Calculations on a C atom (in C8H25N4Sn; bonded to 3 H and N; one of 8 alike) of reacted Sn(NMe2)4 (turned into C8H25N4Sn (with H from the slab, on O)) on a-SiO2 (4.1 OH/nm²) (at a coverage of 0.69/nm²) with HSE06 ΔSCF on r²SCAN+rVV10 geometries (remark: not checked against measurements; one small patch, and a learned potential made the glass; the surface is metastable, as it has a lower form; other products may be lower) yield a XPS chemical shift of C 1s relative to carbon bonded to 3 H and N in gaseous tetrakis(dimethylamino)tin of 0.29 eV.

Calculations on a C atom (in C6H18N3Si; bonded to 3 H and N; C-N 1.47 Å; one of 5 alike) of reacted SiH(NMe2)3 (split into C6H18N3Si (on Rh) and H (on Rh)) on bare Rh(111) (coverage 1.01 per nm²) with RPBE ΔSCF on r²SCAN+rVV10 geometries (remark: not checked against measurements; other products may be lower) yield a C 1s core-level shift (CLS) referenced to C with 3 H and one N as bonded neighbors in the free SiH(NMe2)3 molecule, corrected by adding the work function of the adsorbate-free surface of -0.60 eV.

Calculations on a C atom (bonded to 3 C at 1.63 to 1.64 Å and 1 Cl at 1.79 Å; bonded to the added Cl; 0.9 Å into the 4H-SiC from the interface at the Si face (0001) of 4H-SiC) at a C dangling bond (backed by three C, a C on a Si site of the top layer) with added Cl (charge 0; at the interface at the Si face (0001) of 4H-SiC) in a stack of SiO2 on 4H-SiC(0001) and (000-1) (model 4) with PBEsol ΔSCF on HSE06 geometries (remark: atoms' shifts narrowly missed their lab check; one small model of the interface) yield a C 1s binding energy shift with respect to the average in the interior of defect-free 4H-SiC of 3.87 eV, an initial-state term of the C 1s XPS chemical shift, measured from the mean peak position within the 4H-SiC of the defect-free model of 3.68 eV and a core-hole relaxation contribution to the C 1s chemical shift vs. the defect-free 4H-SiC interior average of 0.19 eV.

With HSE06 ΔSCF on r²SCAN+rVV10 geometries, we obtain for a C atom (in C8H25N4Sn; bonded to 3 H and N; one of 8 alike) of reacted Sn(NMe2)4 (turned into C8H25N4Sn (with H from the slab, on Hf and O)) on a-HfO2 (6.7 OH/nm²) (at a coverage of 0.84/nm²) (remark: not checked against measurements; one small patch, and a learned potential made the glass; other products may be lower) a XPS chemical shift of C 1s relative to carbon bonded to 3 H and N in gaseous tetrakis(dimethylamino)tin of -0.51 eV.

Calculations on a C atom (in C3H9Si; bonded to 3 H and Si; C-Si 1.91 Å) of the adsorbed product of the step SiMe3(NMe2) → SiMe3* + NMe2* on clean GaN(10-10) slab (at a coverage of 1.01/nm²) with PBEsol ΔSCF on r²SCAN+rVV10 geometries (remark: not checked against measurements; the product may have lower forms) yield a ΔBE(C 1s) vs. C bonded to 3 H and 1 Si in Me3SiNMe2(g) of -0.41 eV.

With PBEsol ΔSCF on r²SCAN+rVV10 geometries, we obtain for a C atom (in C9H9O3Ru; bonded to 2 H, C and Ru; C-C 1.42 Å, C-Ru 2.25 Å) of the adsorbed product of the step Ru(dmbd)(CO)3 → C9H9O3Ru* + H* (Ru(dmbd)(CO)3 dissociates at a C-H bond of one of the diene's methyls; dmbd = 2,3-dimethylbutadiene) on Ru(0001) slab with an ordered (2×2) overlayer of O adatoms in threefold hcp positions (¼ monolayer) (at a coverage of 0.99/nm²) (remark: not checked against measurements; the product may have lower forms) a core-level C 1s binding-energy shift (relative to C bonded to 2 H, C and Ru in gaseous Ru(dmbd)(CO)3, after adding the adsorbate-free surface's work function) of -0.20 eV.

Calculations on a C atom (in C5H6F3O2; bonded to H and 2 C) of reacted trifluoroacetylacetone (enol) (turned into C5H6F3O2 (with H from the slab, on Si)) on dimerized Si(100) (2×1) with a monolayer of H, one on each dimer atom (at a coverage of 0.85/nm²) with r²SCAN ΔSCF on r²SCAN+rVV10 geometries (remark: not checked against measurements; other products may be lower) yield a core-level C 1s binding-energy shift (relative to C bonded to H and 2 C in gaseous Htfac) of -2.04 eV, an initial-state part of the C 1s shift (relative to C bonded to H and 2 C in gaseous Htfac) of -0.74 eV and a final-state (screening) part of the C 1s shift (relative to C bonded to H and 2 C in gaseous Htfac) of -1.30 eV.

Calculations on a C atom (bonded to 3 H and C) of intact adsorbed acetic acid on bare α-Al2O3(0001) (coverage 0.73 per nm²) with PBEsol ΔSCF on r²SCAN+rVV10 geometries (remark: not checked against measurements; at best metastable, as a reacted form is lower) yield a ΔEB(C 1s) relative to C coordinated by 3 H and one C in AcOH gas of -0.43 eV.